First-principles data

When Ti2MnIr2AuGa2 (Pmm2, No. 25) is calculated with DFT (r2SCAN), the quadrupole coupling size (Au) is 193 MHz and the highest NQR line (Au) is 97.3 MHz.

We ran HSE06 + SOC on TlC3H2Se (P-1, No. 2) and found that its undoped Seebeck coefficient (third, 900 K) is -35 μV/K.

When AuZn (P213) is calculated with DFT (r2SCAN), the field gradient Vzz (Au) is -5.02 ×10²¹ V/m², the field gradient's asymmetry (Au) is 0.00, the quadrupole coupling size (Au) is 66.4 MHz and the highest NQR line (Au) is 33.2 MHz.

We ran r2SCAN shifted to the HSE06 gap + SOC on NaInTe (Cmcm, No. 63) and found that its onset of direct absorption at 10 per μm is 1.05 eV and its direct absorption at 589 nm is 11 per μm.

We ran DFT (r2SCAN) on Sc3SiN (Cmcm) and found that its energy above hull is 69 meV/atom, its cohesive energy is 5.55 eV/atom, its states at Fermi level is 0.56 per eV per atom, its unenhanced Sommerfeld coefficient is 6.55 mJ/(mol K²) and its density is 3.59 g/cm³.

When electrons in eta-TiNi3 (P63/mmc) is calculated with r2SCAN + SOC (remark: The undoped crystal's own electrons and holes change the coefficient by 10 μV/K or more up to 10²¹ per cm³ at 300 K, up to 10²¹ at 600 K and up to 10²¹ at 900 K, and the second set's often at heavier doping and lower temperature too. Those values, of which some even have their sign reversed, hang on the overlap, and on giving electrons and holes the same relaxation time), the Seebeck coefficient at 900 K (doping 1e+18 per cm³) is 9 μV/K, the Seebeck coefficient at 900 K (doping 1e+19 per cm³) is 9 μV/K and the Seebeck coefficient at 900 K (doping 1e+20 per cm³) is 8 μV/K.

We ran r2SCAN + SOC on MnPt2Au (P4/mmm, No. 123) and found that its orbital moments (spins along c, Mn) is 0.015 μB, its orbital moments (spins along c, Pt) is 0.010 μB, its orbital moments (spins along a, Mn) is 0.018 μB and its orbital moments (spins along a, Pt) is 0.012 μB.

When BaCu (R-3m, No. 166) is calculated with r2SCAN+rVV10, the states at Fermi level is 0.59 per eV per atom and the unenhanced Sommerfeld coefficient is 2.78 mJ/(mol K²).

When La2ZnIrO6 (R-3, No. 148) is calculated with r2SCAN shifted to the HSE06 gap, the refractive index at 589 nm is 1.18.

We ran DFT (r2SCAN) on Ba2Ni2Al (C2/c, No. 15) and found that its elastic constant (C15) is 2.7 GPa.

We ran r2SCAN+U on Mg2InMoO6 (P1, No. 1) and found that its rms displacement along one axis at 0 K (Mg) is 0.050 Å, its rms displacement along one axis at 0 K (In) is 0.033 Å, its rms displacement along one axis at 0 K (Mo) is 0.031 Å and its rms displacement along one axis at 0 K (O) is 0.054 Å.

When Zr(La) in La4Si2O7S3 (I41/amd, No. 141) (16h site at (0, 0.01, 0.34)) is calculated with r2SCAN with HSE06 band edges (remark: further charges may be stable), the transition level above valence band (-1/-3) is 3.71 eV and the transition level below conduction band (-1/-3) is 0.03 eV.

When gold-197 Mössbauer spectra of Fe2NiAu (P4/mmm, No. 123) is calculated with DFT (r2SCAN), the quadrupole splitting (Au) is -0.54 mm/s, the field gradient Vzz (Au) is -5.04 ×10²¹ V/m² and the field gradient's asymmetry (Au) is 0.00.

We ran DFT (r2SCAN) on RaHgAs2O7 (P-1, No. 2) and found that its field gradient Vzz (Hg) is -32.3 ×10²¹ V/m², its field gradient's asymmetry (Hg) is 0.88, its quadrupole coupling size (Hg) is 302 MHz and its highest NQR line (Hg) is 169 MHz.

We ran DFT (r2SCAN) on La2MnIr3Ge4 (P-4m2, No. 115) and found that its field gradient Vzz (Mn) is 0.83 ×10²¹ V/m².

When SrCaZnSb2 (Cmc21, No. 36) is calculated with r2SCAN + SOC (remark: The undoped crystal's own electrons and holes change the coefficient by 10 μV/K or more up to 10¹⁹ per cm³ at 600 K and up to 10¹⁹ at 900 K, and the second set's often at heavier doping and lower temperature too. Those values, of which some even have their sign reversed, hang on the gap, and on giving electrons and holes the same relaxation time. r2SCAN usually makes a gap too narrow. HSE06 gives these bands a gap of 0.42 eV), the undoped Seebeck coefficient (300 K) is -21 μV/K.

We ran DFT (r2SCAN) on La5Pd2Au2 (Cmce, No. 64) and found that its quadrupole coupling size (Au) is 253 MHz and its highest NQR line (Au) is 135 MHz.

When NiPd3Ga (C2/m, No. 12) is calculated with DFT (r2SCAN), the states at the Fermi level per eV per atom of its element (Ni 3d) is 1.01, the states at the Fermi level per eV per atom of its element (Pd 4d) is 0.34, the states at the Fermi level per eV per atom of its element (Ga 4s) is 0.064 and the states at the Fermi level per eV per atom of its element (Ga 4p) is 0.30.

When ErS2 (P4/nmm, No. 129) is calculated with DFT (r2SCAN), the daylight through a 10 nm film is 69 %.

We ran DFT (r2SCAN) on K3La3PuO8 (R-3m) and found that its calculated band gap with spin-orbit coupling is 1.03 eV.

When Rh (110)/single-layer WS2 is calculated with r2SCAN+rVV10, the change of vacuum level on adding the sheet is 0.128 eV.

We ran DFT (r2SCAN) on NiPd4Au (Pmmm, No. 47) and found that its mean Bader charge (Ni) is 0.40 e, its mean Bader charge (Pd) is -0.07 e and its mean Bader charge (Au) is -0.13 e.

When an I41md NbP (001)/Fm-3m PbTe (100) stack is calculated with r2SCAN+rVV10 (remark: this method failed a lab check: work of separation), the work of separation is 0.95 J/m².

When Cu3CoS4 (I-42m, No. 121) is calculated with r2SCAN + SOC, the magnetic anisotropy constant is -0.15 MJ/m³ and the magnetic anisotropy energy is -0.13 meV per magnetic atom.